DFT results

formula & symmetry & case & functional & calculated widest gap near the Fermi level [eV] & calculated gap between filled and empty levels [eV] \\
\hline
ordered Cs0.5K0.5ZnAs & P-3m1 & neutral Cu_i defect, 24-site supercell & DFT-HSE06 & 0.738 & 0.000 \\